Relaxed structures from a DFT study of interstitial O near the interface of SiO2 on Si0.75Ge0.25(001) strained to Si

They can include metastable forms and reference structures, such as a clean host or a free molecule. Learned potentials proposed many of the starting structures, and made any amorphous part.

A periodic cell (Ge20H6O70Si113, charge +1, net moment 1 μB), relaxed in r2SCAN:
209
Lattice="10.8886 0 0 0 10.8886 0 0.5327 0.1803 30.2467" pbc="T T T"
O 2.79 8.176 0.149
O 8.323 2.682 0.242
Si 4.372 4.088 0.636
Si 1.632 7.08 0.572
Si 3.909 9.302 0.606
Si 1.244 1.262 0.705
Si 7.232 1.553 0.749
Si 7.418 7.345 0.707
Si 9.105 9.073 0.688
Si 9.44 3.757 0.805
Si 2.779 5.391 1.833
Si 8.29 5.495 1.921
Si 0.051 8.175 1.931
Si 5.555 8.171 1.905
Si 2.793 10.899 1.95
Si 5.652 2.735 2.042
Si 8.267 10.81 2.062
Si 0.038 2.604 2.172
Si 4.175 6.747 3.215
Si 4.186 1.362 3.295
Si 1.478 4.054 3.306
Si 9.664 6.768 3.333
Si 1.433 9.515 3.298
Si 6.977 4.117 3.353
Si 6.823 9.512 3.368
Si 9.591 1.243 3.468
Si 2.83 8.129 4.617
Si 2.843 2.715 4.684
Si 8.277 2.709 4.74
Ge 0.097 5.377 4.736
Ge 5.498 5.406 4.694
Si 8.252 8.133 4.676
Ge 0.086 10.773 4.801
Ge 5.472 10.862 4.758
Ge 1.481 1.34 6.1
Ge 6.899 1.357 6.13
Si 4.165 4.035 6.103
Si 9.624 4.004 6.134
Ge 1.498 6.792 6.09
Ge 6.896 6.777 6.099
Si 4.115 9.447 6.094
Si 9.571 9.423 6.133
Si 5.51 2.706 7.504
Si 10.969 2.657 7.515
Si 2.832 5.391 7.492
Si 8.247 5.357 7.479
Si 5.487 8.122 7.486
Si 10.954 8.102 7.49
Si 2.796 10.809 7.489
Si 8.252 10.817 7.499
Si 4.143 1.321 8.798
Si 1.476 4.005 8.82
Si 9.589 6.727 8.81
Si 1.42 9.459 8.842
Si 6.875 9.451 8.825
Si 9.602 1.284 8.865
Si 6.908 4.006 8.869
Si 4.146 6.767 8.874
Si 2.832 2.666 10.203
Ge 10.937 5.325 10.177
Si 2.759 8.126 10.238
Si 8.243 8.085 10.175
Ge 5.473 10.822 10.177
Si 8.248 2.624 10.25
Ge 5.525 5.375 10.254
Ge 10.948 10.789 10.287
Ge 1.501 1.319 11.642
Ge 6.849 1.251 11.64
Si 4.164 3.979 11.617
Si 9.632 3.953 11.6
Ge 1.38 6.717 11.606
Si 9.543 9.377 11.614
Si 4.093 9.519 11.584
Ge 6.93 6.762 11.66
Si 2.789 5.341 12.936
Si 5.464 8.202 12.907
Si 5.488 2.633 13.037
Si 11.001 2.659 13.019
Si 8.315 5.288 12.986
Si 10.826 8.001 13.024
Si 8.165 10.674 12.995
Si 2.834 10.849 13.089
Si 9.554 1.217 14.186
Si 4.127 6.795 14.164
Si 1.389 9.367 14.231
Si 6.93 3.953 14.319
Si 1.507 4.031 14.384
Si 6.787 9.37 14.448
Si 4.195 1.349 14.529
Si 9.511 6.629 14.498
Ge 5.807 5.721 15.451
Si 10.764 10.591 15.469
Si 8.356 2.583 15.646
Si 7.534 7.408 15.621
Si 2.791 8.105 15.599
Si 3.07 2.988 15.872
Ge 11.057 5.373 15.856
Ge 5.611 10.887 15.941
O 9.738 9.582 16.273
O 0.769 0.558 16.508
Si 10.057 3.526 16.957
Si 4.301 4.726 17.001
Si 3.957 9.528 17.018
Si 1.803 6.621 17.103
Si 7.314 1.231 17.242
O 2.294 2.458 17.248
Si 0.778 1.88 17.442
O 3.063 5.661 17.544
H 2.977 10.41 17.709
Si 9.015 9.577 17.752
O 8.389 0.191 17.938
Ge 7.43 7.866 17.95
H 9.555 3.885 18.3
O 5.101 4.218 18.311
O 6.842 2.26 18.415
O 1.213 7.327 18.45
Si 5.349 8.704 18.666
O 10.181 9.155 18.811
O 0.478 1.305 18.908
Si 6.384 3.651 19.11
O 7.58 4.766 19.154
O 9.816 6.493 19.371
Si 10.845 7.765 19.372
O 5.671 10.124 19.436
Si 8.2 6.238 19.542
O 4.819 7.641 19.8
Si 11.029 1.322 20.475
O 5.893 3.31 20.598
O 9.428 1.223 20.769
O 0.445 8.188 20.856
O 0.704 2.723 21.012
Si 5.631 10.552 20.998
O 7.944 6.446 21.133
O 0.825 10.886 21.133
O 4.726 0.974 21.174
O 3.316 3.15 21.22
Si 4.638 7.772 21.414
Si 4.778 2.554 21.496
O 7.137 10.871 21.453
O 1.63 5.09 21.711
Si 8.661 0.267 21.839
Si 1.853 3.472 21.85
O 3.124 7.364 21.786
O 4.987 9.307 21.823
Si 11.077 9.527 21.752
O 9.469 9.748 21.894
O 5.616 6.761 22.197
Si 7.107 6.235 22.505
Si 2.406 6.18 22.619
O 5.255 2.755 23.027
O 7.11 4.68 22.971
O 0.836 9.29 23.206
O 8.697 0.986 23.277
O 1.676 2.9 23.345
O 3.557 5.337 23.393
O 1.444 6.795 23.749
O 7.703 7.128 23.711
Si 6.285 3.637 23.905
H 2.156 3.295 24.08
Si 0.72 8.119 24.31
O 10.081 7.733 24.571
Si 8.083 1.238 24.738
O 7.236 2.62 24.723
Si 3.967 5.181 24.937
O 5.428 4.5 24.978
Si 8.622 7.289 25.027
O 7.167 10.842 25.163
O 2.815 4.205 25.551
O 3.999 6.619 25.656
O 1.374 8.618 25.682
O 9.329 1.428 25.751
O 8.684 5.854 25.796
O 5.497 8.812 25.947
O 8.049 8.456 26.002
H 2.839 10.648 26.118
Si 6.909 9.592 26.17
O 0.756 2.704 26.347
Si 4.578 7.702 26.706
Si 2.026 3.581 26.816
Si 2.198 9.493 26.754
Si 10.165 2.245 26.855
O 9.365 3.617 27.207
Si 8.943 5.184 27.243
O 3.339 8.5 27.378
O 3.066 2.622 27.593
O 5.224 4.177 27.679
O 6.907 10.216 27.669
O 1.594 4.811 27.763
O 5.436 6.858 27.806
O 1.179 10.026 27.897
O 5.331 1.467 27.968
O 10.136 6.039 27.964
O 10.366 1.215 28.102
O 7.581 5.297 28.099
Si 4.518 2.831 28.257
Si 6.002 5.443 28.354
Si 6.114 0.258 28.715
Si 0.56 5.53 28.764
Si 10.997 10.792 28.825
O 9.875 9.736 29.362
O 1.367 6.732 29.485
H 7.66 7.297 29.522
O 5.066 10.215 29.531
O 7.183 0.956 29.696
O 10.934 4.436 29.836
H 2.293 2.322 29.903
O 4.365 3.106 29.852
O 5.739 5.353 29.963
O 0.808 0.348 30.214

A periodic cell (Ge20H6O70Si113), relaxed in r2SCAN:
209
Lattice="10.8886 0 0 0 10.8886 0 0.5327 0.1803 30.2467" pbc="T T T"
O 2.824 8.229 0.123
O 8.341 2.739 0.221
Si 4.416 4.13 0.629
Si 1.665 7.134 0.562
Si 3.948 9.348 0.599
Si 1.292 1.321 0.695
Si 7.269 1.594 0.742
Si 7.46 7.408 0.733
Si 9.155 9.125 0.724
Si 9.447 3.817 0.811
Si 2.818 5.444 1.811
Si 2.844 0.074 1.936
Si 8.326 5.556 1.94
Si 0.109 8.23 1.94
Si 5.59 8.236 1.912
Si 5.702 2.792 2.036
Si 8.309 10.879 2.066
Si 0.06 2.657 2.151
Si 4.21 6.807 3.222
Si 4.229 1.431 3.297
Si 1.51 4.113 3.292
Si 9.711 6.834 3.343
Si 1.485 9.588 3.306
Si 7.011 4.183 3.371
Si 6.862 9.586 3.373
Si 9.626 1.317 3.483
Si 2.881 8.206 4.618
Si 2.887 2.794 4.669
Si 8.324 2.791 4.749
Ge 0.148 5.447 4.733
Ge 5.54 5.481 4.704
Si 8.309 8.222 4.667
Ge 5.52 0.053 4.759
Ge 0.139 10.86 4.795
Ge 1.531 1.432 6.105
Ge 6.942 1.444 6.141
Si 4.197 4.113 6.113
Ge 1.542 6.874 6.095
Ge 6.953 6.878 6.094
Si 4.165 9.531 6.108
Si 9.626 9.517 6.138
Si 9.67 4.096 6.15
Si 0.139 2.756 7.514
Si 5.552 2.794 7.504
Si 2.876 5.479 7.495
Si 8.306 5.479 7.477
Si 5.56 8.223 7.486
Si 11.013 8.205 7.488
Si 2.848 10.909 7.487
Si 8.31 10.913 7.496
Si 4.187 1.416 8.82
Si 1.514 4.109 8.847
Si 6.95 4.129 8.846
Si 9.646 6.857 8.828
Si 6.94 9.562 8.846
Si 9.657 1.39 8.864
Si 4.213 6.861 8.859
Si 1.489 9.554 8.853
Si 2.881 2.773 10.219
Si 8.306 2.775 10.2
Ge 5.57 5.473 10.249
Ge 11.001 5.472 10.194
Si 2.868 8.228 10.223
Si 8.305 8.207 10.208
Ge 5.536 10.934 10.192
Ge 10.997 10.882 10.271
Ge 1.544 1.407 11.638
Ge 6.909 1.439 11.601
Si 4.209 4.101 11.648
Si 9.64 4.12 11.584
Ge 1.503 6.844 11.617
Si 4.207 9.583 11.616
Ge 6.961 6.865 11.668
Si 9.611 9.505 11.656
Si 11.049 2.843 12.926
Si 8.304 5.417 13.024
Si 2.9 5.484 13.008
Si 10.977 8.148 13.025
Si 5.571 8.279 13.005
Si 2.921 10.927 13.047
Si 8.245 10.915 12.955
Si 5.561 2.795 13.058
Si 9.628 1.482 14.141
Si 1.542 4.111 14.347
Si 4.22 6.921 14.345
Si 1.499 9.535 14.287
Si 9.631 6.745 14.407
Si 6.947 9.58 14.41
Si 4.253 1.425 14.457
Si 6.92 4.138 14.457
Si 10.445 10.454 15.073
Si 8.293 2.638 15.667
Si 8.223 8.088 15.723
Si 2.744 8.159 15.708
Si 2.848 2.764 15.8
Ge 11.019 5.355 15.817
Ge 5.557 5.604 15.82
Ge 5.561 10.892 15.891
O 1.89 1.721 16.704
O 9.289 8.725 16.829
O 10.68 10.936 16.897
Si 9.994 3.51 16.979
Si 3.949 4.456 17.114
Si 1.665 6.6 17.137
Si 3.919 9.6 17.093
Si 7.215 1.179 17.174
Si 0.431 1.597 17.377
Ge 6.81 7.098 17.409
O 2.809 5.527 17.66
Si 9.52 10.011 17.737
H 2.996 10.529 17.801
O 8.268 0.109 17.894
O 6.674 2.104 18.398
H 9.631 3.881 18.366
O 4.851 4.002 18.401
O 0.988 7.359 18.427
Si 5.289 8.519 18.592
O 0.491 1.243 18.944
Si 6.216 3.484 19.103
O 7.462 4.536 19.117
O 10.094 9.314 19.068
O 9.501 6.606 19.206
Si 7.932 6.1 19.355
Si 10.631 7.768 19.377
O 5.941 9.786 19.442
O 4.688 7.506 19.75
Si 11.006 1.157 20.509
O 5.811 3.177 20.621
O 9.397 1.024 20.733
O 11.155 8.004 20.897
Si 5.682 10.348 20.947
O 4.773 0.787 21.016
O 7.707 6.355 20.96
O 0.642 2.53 21.136
O 0.806 10.706 21.125
O 3.254 2.875 21.299
Si 4.524 7.647 21.362
Si 4.752 2.333 21.497
O 7.119 10.707 21.566
O 1.611 4.903 21.708
O 3.01 7.238 21.748
O 4.898 9.179 21.761
Si 11.043 9.369 21.79
Si 8.649 0.148 21.889
Si 1.816 3.291 21.928
O 9.463 9.648 22.049
O 5.492 6.657 22.183
Si 6.996 6.124 22.402
Si 2.349 6.033 22.6
O 7.012 4.565 22.864
O 5.27 2.519 23.021
O 0.9 9.126 23.195
O 8.724 0.988 23.256
O 3.532 5.228 23.36
O 1.639 2.807 23.451
O 7.658 6.993 23.6
Si 6.252 3.515 23.848
O 1.388 6.617 23.753
H 2.1 3.258 24.167
Si 0.684 7.963 24.297
O 10.017 7.647 24.445
Si 8.127 1.227 24.729
O 7.264 2.595 24.704
O 5.393 4.377 24.916
Si 3.974 5.136 24.903
Si 8.562 7.206 24.926
O 7.221 10.824 25.146
O 2.801 4.234 25.574
O 4.09 6.601 25.557
O 9.384 1.438 25.723
O 8.658 5.8 25.741
O 1.273 8.433 25.708
O 8.001 8.389 25.891
O 5.48 8.851 25.939
H 2.746 10.49 25.942
Si 6.924 9.576 26.146
O 0.789 2.729 26.399
Si 4.594 7.686 26.653
Si 2.139 9.385 26.692
Si 10.189 2.25 26.86
Si 2.069 3.594 26.866
O 9.362 3.609 27.195
Si 8.974 5.186 27.208
O 3.311 8.426 27.31
O 3.144 2.628 27.579
O 6.966 10.203 27.645
O 5.308 4.182 27.653
O 1.676 4.814 27.836
O 10.211 6.04 27.849
O 5.465 6.859 27.75
O 1.169 10.003 27.83
O 5.409 1.475 27.944
O 10.378 1.206 28.089
O 7.64 5.354 28.097
Si 4.599 2.84 28.246
Si 6.053 5.465 28.337
Si 6.182 0.26 28.701
Si 0.592 5.577 28.756
Si 11.045 10.796 28.809
O 9.931 9.764 29.387
O 1.371 6.799 29.472
H 7.714 7.361 29.542
O 5.119 10.228 29.505
O 7.243 0.966 29.684
O 4.447 3.129 29.834
O 10.908 4.517 29.821
H 2.336 2.425 29.926
O 5.772 5.395 29.937
O 0.932 0.382 30.139

A periodic cell (Ge20H6O70Si113, charge +2), relaxed in r2SCAN:
209
Lattice="10.8886 0 0 0 10.8886 0 0.5327 0.1803 30.2467" pbc="T T T"
O 2.824 8.206 0.145
O 8.345 2.712 0.244
Si 4.418 4.12 0.589
Si 1.664 7.11 0.554
Si 3.952 9.328 0.589
Si 1.284 1.28 0.662
Si 7.263 1.565 0.724
Si 7.458 7.374 0.723
Si 9.148 9.104 0.705
Si 9.46 3.787 0.809
Si 2.829 5.423 1.824
Si 2.838 0.053 1.939
Si 0.102 8.214 1.947
Si 5.595 8.208 1.919
Si 5.691 2.776 2.029
Si 8.328 5.531 1.952
Si 8.31 10.852 2.078
Si 0.075 2.617 2.154
Si 4.213 6.788 3.224
Si 4.226 1.412 3.291
Si 1.517 4.084 3.29
Si 9.711 6.816 3.349
Si 1.486 9.567 3.302
Si 7.007 4.156 3.364
Si 6.866 9.557 3.379
Si 9.63 1.293 3.481
Si 2.883 8.185 4.643
Si 2.889 2.77 4.698
Ge 0.155 5.424 4.744
Ge 5.548 5.465 4.726
Si 8.311 8.197 4.704
Ge 5.522 0.037 4.769
Si 8.323 2.769 4.769
Ge 0.144 10.832 4.822
Ge 1.531 1.406 6.129
Si 4.207 4.095 6.126
Ge 1.547 6.846 6.107
Ge 6.956 6.847 6.126
Si 4.172 9.516 6.115
Ge 6.943 1.418 6.152
Si 9.678 4.075 6.156
Si 9.633 9.493 6.165
Si 5.564 2.776 7.543
Si 8.318 5.441 7.523
Si 2.885 5.463 7.534
Si 0.134 8.168 7.531
Si 5.556 8.208 7.525
Si 2.863 10.886 7.531
Si 8.316 10.904 7.537
Si 0.14 2.743 7.556
Si 4.203 1.401 8.855
Si 9.651 1.391 8.908
Si 1.531 4.091 8.878
Si 6.962 4.097 8.892
Si 4.217 6.844 8.898
Si 9.665 6.807 8.871
Si 1.495 9.529 8.879
Si 6.948 9.543 8.867
Si 8.307 8.172 10.233
Si 2.899 2.765 10.273
Si 8.311 2.765 10.312
Ge 11.02 5.426 10.28
Ge 5.585 5.456 10.304
Si 2.863 8.213 10.29
Ge 5.57 10.93 10.25
Ge 11.011 10.879 10.301
Si 9.61 9.491 11.644
Si 4.223 9.581 11.643
Ge 1.545 1.401 11.665
Ge 6.904 1.43 11.711
Si 4.231 4.087 11.701
Si 9.665 4.095 11.71
Ge 1.522 6.807 11.686
Ge 6.988 6.841 11.708
Si 10.952 8.141 13.036
Si 5.562 8.242 13.026
Si 8.231 10.824 13.009
Si 11.043 2.738 13.065
Si 2.913 5.444 13.098
Si 8.35 5.461 13.14
Si 2.949 10.959 13.075
Si 5.558 2.806 13.184
Si 1.558 9.469 14.208
Si 9.599 1.311 14.257
Si 1.55 4.073 14.432
Si 4.268 6.891 14.401
Si 6.99 4.143 14.538
Si 9.65 6.847 14.542
Si 6.879 9.535 14.453
Si 4.197 1.46 14.577
Si 11.125 10.875 15.443
Si 2.798 8.183 15.714
Si 8.38 2.639 15.755
Ge 11.07 5.419 15.846
Ge 5.743 5.722 15.887
Si 8.213 8.209 15.872
Ge 5.563 10.92 15.915
Si 3.013 3.003 15.995
O 1.15 1.14 16.128
O 10.642 10.028 16.738
Si 10.064 3.634 17.034
Si 4.146 4.653 17.149
Si 1.742 6.641 17.149
Si 3.956 9.614 17.116
Si 7.254 1.157 17.189
Si 9.225 9.608 17.383
Si 0.828 2.047 17.46
O 2.329 2.685 17.513
Ge 6.916 7.117 17.545
O 2.97 5.686 17.678
O 8.308 10.911 17.733
H 3.02 10.548 17.803
O 6.677 2.022 18.434
O 4.948 4.048 18.425
H 9.611 3.987 18.385
O 0.959 7.328 18.398
Si 5.321 8.535 18.643
O 0.356 1.161 18.722
O 9.605 8.819 18.75
Si 6.24 3.407 19.152
O 7.505 4.427 19.177
O 9.603 6.253 19.283
Si 10.531 7.593 19.305
Si 7.999 5.958 19.433
O 5.914 9.831 19.467
O 4.719 7.505 19.768
Si 10.941 1.168 20.32
O 5.8 3.089 20.648
O 9.347 1.102 20.668
O 11.039 8.041 20.768
O 0.668 2.546 20.865
O 0.717 10.699 20.925
O 7.7 6.32 20.989
Si 5.64 10.374 20.983
O 4.651 0.754 21.057
O 3.229 2.919 21.289
Si 4.529 7.637 21.384
Si 4.689 2.306 21.519
O 1.561 4.931 21.613
O 7.059 10.835 21.568
O 3 7.242 21.716
Si 10.957 9.4 21.659
Si 8.611 0.229 21.837
Si 1.741 3.311 21.795
O 4.928 9.158 21.792
O 9.388 9.702 21.937
O 5.474 6.625 22.203
Si 6.976 6.088 22.429
Si 2.296 6.038 22.54
O 6.981 4.527 22.872
O 5.202 2.497 23.043
O 0.835 9.158 23.053
O 8.726 1.018 23.237
O 1.432 2.81 23.297
O 3.45 5.216 23.327
O 7.649 6.961 23.614
O 1.317 6.652 23.662
Si 6.201 3.487 23.853
H 1.898 3.211 24.038
Si 0.654 8.025 24.192
O 9.991 7.733 24.429
Si 8.101 1.214 24.706
O 7.208 2.564 24.714
O 5.338 4.376 24.897
Si 3.912 5.123 24.861
Si 8.568 7.21 24.919
O 7.215 10.789 25.111
O 2.749 4.21 25.538
O 4.033 6.586 25.528
O 1.307 8.528 25.567
O 9.337 1.426 25.731
O 8.724 5.802 25.727
O 7.967 8.353 25.909
O 5.448 8.837 25.916
H 2.77 10.563 25.99
Si 6.898 9.553 26.116
O 0.762 2.694 26.379
Si 4.547 7.673 26.613
Si 2.13 9.414 26.637
Si 10.159 2.236 26.848
Si 2.038 3.569 26.83
O 9.359 3.607 27.214
Si 8.97 5.185 27.198
O 3.267 8.421 27.273
O 3.116 2.616 27.567
O 5.288 4.164 27.639
O 6.939 10.19 27.62
O 5.407 6.847 27.729
O 1.643 4.784 27.816
O 1.12 9.969 27.786
O 10.181 6.034 27.905
O 5.386 1.463 27.953
O 10.354 1.201 28.096
O 7.611 5.365 28.053
Si 4.571 2.829 28.223
Si 6.025 5.462 28.293
Si 6.171 0.243 28.677
Si 0.585 5.55 28.751
Si 11.027 10.777 28.772
O 9.913 9.75 29.385
O 1.381 6.762 29.481
H 7.707 7.315 29.539
O 5.12 10.212 29.512
O 7.237 0.938 29.68
O 4.421 3.122 29.822
O 10.933 4.493 29.848
H 2.335 2.398 29.912
O 5.765 5.388 29.911
O 0.934 0.339 30.114

A periodic cell (Ge20H6O70Si113, charge +2), relaxed in r2SCAN:
209
Lattice="10.8886 0 0 0 10.8886 0 0.5327 0.1803 30.2467" pbc="T T T"
O 2.777 8.163 0.148
O 8.315 2.666 0.241
Si 4.36 4.074 0.617
Si 1.617 7.066 0.554
Si 3.898 9.29 0.59
Si 1.229 1.244 0.685
Si 7.221 1.538 0.732
Si 7.403 7.327 0.69
Si 9.09 9.059 0.667
Si 9.434 3.744 0.79
Si 2.769 5.377 1.826
Si 8.277 5.481 1.913
Si 0.035 8.163 1.924
Si 5.544 8.155 1.895
Si 2.78 10.886 1.941
Si 5.638 2.721 2.034
Si 8.257 10.794 2.055
Si 10.922 2.59 2.162
Si 4.162 6.735 3.201
Si 4.174 1.348 3.283
Si 1.468 4.041 3.296
Si 6.964 4.102 3.339
Si 9.65 6.754 3.321
Si 1.421 9.503 3.282
Si 6.811 9.497 3.356
Si 9.581 1.232 3.451
Si 2.818 8.115 4.615
Si 2.83 2.7 4.682
Si 8.264 2.697 4.737
Ge 0.085 5.364 4.73
Ge 5.486 5.396 4.689
Si 8.24 8.119 4.674
Ge 5.461 10.849 4.751
Ge 10.962 10.759 4.795
Ge 1.467 1.324 6.091
Ge 6.887 1.342 6.121
Si 4.155 4.023 6.092
Si 9.614 3.992 6.125
Ge 1.485 6.777 6.082
Ge 6.883 6.762 6.092
Si 4.105 9.435 6.084
Si 9.56 9.411 6.125
Si 10.957 2.644 7.516
Si 5.499 2.694 7.503
Si 8.236 5.344 7.48
Si 2.821 5.378 7.493
Si 5.474 8.11 7.487
Si 10.944 8.089 7.492
Si 2.785 10.796 7.49
Si 8.24 10.804 7.501
Si 4.132 1.309 8.793
Si 1.467 3.99 8.816
Si 9.578 6.715 8.806
Si 1.411 9.445 8.839
Si 6.863 9.436 8.82
Si 9.591 1.27 8.863
Si 6.897 3.992 8.865
Si 4.135 6.753 8.87
Si 2.822 2.654 10.21
Ge 10.927 5.314 10.182
Si 2.749 8.113 10.247
Si 8.23 8.07 10.18
Ge 5.463 10.81 10.181
Si 8.238 2.611 10.258
Ge 5.515 5.362 10.26
Ge 10.938 10.776 10.293
Ge 6.837 1.239 11.641
Ge 1.492 1.304 11.643
Si 9.624 3.941 11.601
Si 4.155 3.966 11.619
Ge 1.372 6.702 11.609
Si 9.531 9.363 11.613
Si 4.083 9.506 11.586
Ge 6.92 6.747 11.664
Si 2.779 5.327 12.949
Si 5.455 8.19 12.92
Si 5.479 2.621 13.048
Si 10.994 2.646 13.03
Si 8.308 5.276 12.997
Si 10.815 7.987 13.033
Si 8.154 10.659 13.002
Si 2.824 10.838 13.1
Si 9.54 1.207 14.185
Si 4.117 6.783 14.172
Si 1.383 9.35 14.232
Si 6.924 3.939 14.327
Si 1.498 4.017 14.394
Si 4.185 1.336 14.537
Si 9.504 6.617 14.509
Si 6.779 9.36 14.458
Ge 5.799 5.709 15.46
Si 10.754 10.578 15.474
Si 7.527 7.399 15.636
Si 2.783 8.095 15.611
Si 8.353 2.569 15.659
Si 3.065 2.978 15.888
Ge 11.05 5.359 15.872
Ge 5.601 10.875 15.952
O 9.733 9.575 16.282
O 0.773 0.564 16.481
Si 10.052 3.513 16.972
Si 4.296 4.716 17.018
Si 3.947 9.519 17.027
Si 1.796 6.613 17.119
Si 7.306 1.218 17.255
O 2.289 2.448 17.26
Si 0.774 1.864 17.451
O 3.058 5.653 17.549
H 2.963 10.404 17.708
Si 9.009 9.565 17.764
O 8.381 0.178 17.942
Ge 7.423 7.855 17.963
H 9.543 3.873 18.311
O 5.099 4.21 18.322
O 6.833 2.252 18.416
O 1.207 7.321 18.459
Si 5.34 8.695 18.676
O 10.176 9.143 18.817
O 0.464 1.261 18.899
Si 6.382 3.641 19.123
O 7.579 4.754 19.152
O 9.812 6.481 19.372
Si 10.839 7.755 19.386
O 5.661 10.117 19.436
Si 8.199 6.222 19.552
O 4.807 7.629 19.8
Si 11.027 1.303 20.474
O 5.895 3.297 20.608
O 9.427 1.21 20.768
O 0.438 8.177 20.867
O 0.711 2.711 20.98
Si 5.627 10.541 21.003
O 7.939 6.433 21.138
O 0.825 10.872 21.139
O 4.724 0.963 21.18
O 3.317 3.144 21.213
Si 4.628 7.76 21.417
O 7.136 10.855 21.445
Si 4.774 2.543 21.504
O 1.623 5.079 21.7
Si 8.657 0.258 21.841
Si 1.848 3.461 21.834
O 3.113 7.354 21.786
O 4.983 9.294 21.823
Si 11.074 9.517 21.765
O 9.467 9.741 21.905
O 5.606 6.744 22.192
Si 7.097 6.222 22.508
Si 2.396 6.165 22.615
O 5.245 2.745 23.034
O 7.104 4.668 22.975
O 0.832 9.276 23.217
O 8.683 0.985 23.274
O 1.662 2.882 23.325
O 3.548 5.322 23.386
O 1.435 6.775 23.749
O 7.688 7.12 23.711
Si 6.276 3.628 23.91
H 2.144 3.272 24.062
Si 0.711 8.097 24.313
O 10.072 7.711 24.569
Si 8.069 1.228 24.736
O 7.224 2.611 24.733
Si 3.956 5.169 24.93
O 5.42 4.495 24.981
Si 8.611 7.275 25.024
O 7.156 10.828 25.155
O 2.807 4.188 25.543
O 3.98 6.606 25.653
O 1.358 8.589 25.692
O 9.314 1.409 25.753
O 8.666 5.838 25.792
O 5.488 8.796 25.937
O 8.042 8.441 26.002
H 2.818 10.633 26.101
Si 6.9 9.576 26.158
O 0.743 2.689 26.335
Si 4.567 7.69 26.696
Si 2.189 9.477 26.747
Si 10.154 2.231 26.846
Si 2.013 3.566 26.802
O 9.357 3.602 27.209
Si 8.928 5.168 27.236
O 3.336 8.494 27.377
O 3.048 2.607 27.588
O 5.207 4.164 27.675
O 6.896 10.2 27.661
O 1.581 4.795 27.752
O 5.427 6.847 27.8
O 1.178 10.012 27.901
O 5.319 1.456 27.961
O 10.117 6.026 27.962
O 10.361 1.206 28.101
O 7.568 5.277 28.1
Si 4.5 2.817 28.244
Si 5.989 5.43 28.34
Si 6.103 0.244 28.697
Si 0.548 5.517 28.747
Si 10.987 10.778 28.813
O 9.861 9.721 29.348
O 1.355 6.719 29.473
H 7.643 7.277 29.507
O 5.055 10.205 29.525
O 7.17 0.94 29.687
O 4.347 3.088 29.844
O 10.93 4.429 29.833
H 2.275 2.297 29.878
O 5.725 5.342 29.955
O 0.785 0.326 30.218
